DFT results

compound, case, functional, remark, adsorption energy (negative if bound) [eV]
NbCl5 on the (0001) face of low-quartz SiO2 bearing 9.7 geminal silanol groups per nm², "adsorbed without dissociation, 0.70/nm²", r2SCAN+rVV10, this method missed its lab check, -0.95